## CSe2 (Pbcn), at 2 GPa
LDA results
enthalpy relative to the P42/mnm structure: -21.71 meV/atom

## cubic CO2 (Fm-3m), P = 4 GPa
r2SCAN results
remark: doubtful: it includes the strain energy of another functional's geometry
enthalpy relative to the P42/mnm structure: 3628 meV/atom